DFT results

Fm-3m NiSi2(111) on F-43m BP(111)A, fit 3 / r2SCAN+rVV10 / shortest distance across 2.01 Å / interface dipole -1.42 eV
cubic C(111)/Mg3Sb2(10-11) stack / r2SCAN+rVV10 / shortest distance across 2.16 Å
Hf3Sb in contact with a-ZrO2 / DFT (r2SCAN) (remark: a learned potential made the glass) / work function of the parted electrode 3.51 eV / unrelaxed work of separation 2.82 J/m²
Fm-3m SrF2(110) on Pnma SrZrO3(001) / r2SCAN+rVV10 with HSE06 band edges / valence offset (film less substrate) -3.37 eV / conduction offset (film less substrate) 0.394 eV
TlSbTe2(10-14) on tetragonal BaTiO3(100) / r2SCAN+rVV10 with HSE06 band edges / valence offset (film less substrate) 3.05 eV / conduction offset (film less substrate) -0.118 eV
Fm-3m TaC(100) on C2/c LuNbO4(110) / r2SCAN+rVV10 (remark: this method failed a lab check: work of separation) / work of separation 1.10 J/m²
Pm-3m YZn(111) on Pnma ScAlO3(110), fit 3 / r2SCAN+rVV10 / shortest distance across 2.12 Å / interface dipole 0.333 eV
2D heterostructure Bi2Te2Se/InSe / r2SCAN+rVV10 / binding energy 12.7 meV/Å² / spacing 3.54 Å / interface dipole -0.0400 eV
WSi2/Si(111) contact / r2SCAN with HSE06 band edges / electron barrier 0.588 eV / hole barrier 0.531 eV; vs measured: WSi2 on Si: Schottky barrier for electrons 0.67 eV (n-type), Schottky barrier for holes 0.43 eV (p-type)
perovskite SrHfS3 in Pnma / DFT (r2SCAN) / volume 23.3 Å³/atom
Ca(100) on Ca4As2O(001) / r2SCAN+rVV10 with HSE06 band edges (remark: this method failed a lab check: a barrier's change between two metals on one substrate) / electron barrier 0.0437 eV / hole barrier 1.82 eV
Fm-3m GeTe(110) on F-43m TiNiSn(110), fit 3 / r2SCAN+rVV10 / work of separation 1.81 J/m² / shortest distance across 2.38 Å / interface dipole 0.196 eV